Computed values

We ran PBE on Ta3NbO10 (Pm) and found that its mean electron effective mass is 0.57 electron masses.

We ran LDA on Ge3Hf3N8 (P-6) (remark: doubtful: it includes the strain energy of another functional's geometry) and found that its formation energy is -1.13 eV per atom.

When HfZrO4 (Pc) (-2.4% biaxial strain in the (001) plane, other dimensions held) is calculated with vdW-DF, the computed smallest direct gap is 4.167 eV.

When PbFCl-type CaFBr (P4/nmm) is calculated with HSE06, the computed band gap is 6.62 eV.

When Pd3Zn3Al2 (Pmm2) (at 6 GPa) is calculated with PBE, the volume is 14.1 Å³ per atom.

We ran LDA on BaSrMo2O6 (P4/mmm) (+2% biaxial strain in the (110) plane) and found that its computed band gap is 0.00 eV.

We ran HSE06@PBE on a two-dimensional crystal of cadmium(II) chloride and found that its computed smallest direct gap is 5.177 eV.

We ran LDA on ordered Mg0.5Zn0.5O (P-4m2) ((001) biaxial strain, ε = -1%) and found that its volume is 11.4 Å³ per atom.

We ran LDA (VWN) on LiY2Al (Fm-3m) and found that its density of states within about 0.2 eV of the Fermi level is 0.878 states/eV per atom and its mean Fermi velocity is 2.297 10⁵ m/s.

We ran Stillinger-Weber (force field) on Hg2ZnS3 (P3m1) and found that its elastic constant C44 is 23.45 GPa, its Poisson's ratio (Hill average) is 0.349, its longitudinal speed of sound in a polycrystal is 4.196 km/s, its transverse speed of sound in a polycrystal is 2.018 km/s and its elastic Debye temperature is 236.9 K.

We ran PET-OMat-S (machine-learned potential) on Nb4S3Te5 (Pm) (remark: doubtful: it includes the strain energy of another functional's geometry) and found that its formation energy is -0.63 eV per atom.

We ran PW91 on Fe2PtPd3Ni2 (Pmm2) ((001) biaxial strain, ε = +1.6%) and found that its net magnetic moment is 1.13 μB per atom.

When KBaI3 (P4/mbm) is calculated with PET-MAD-S 1.6 (machine-learned potential) (remark: without LO-TO splitting), the highest zone-center phonon frequency is 133 cm⁻¹.

When GeSi2N4 (R3m) (under uniaxial strain of +3% in the [0001] direction) is calculated with PBE, the static dielectric constant is 14.5.

When VFe2Co (P4/mmm) (under uniaxial strain of -1.5% in the [100] direction) is calculated with MACE-MPA-0 (machine-learned potential), the energy relative to the unstrained cell is 1.014 meV/atom and the uniaxial stress, positive in tension is -1.823 GPa.

When HSe (P41212) is calculated with r²SCAN+D3(BJ), the elastic constant C13 is 8.43 GPa, the elastic constant C33 is 17.04 GPa, the elastic constant C44 is 9.64 GPa and the Poisson's ratio (Hill average) is 0.296.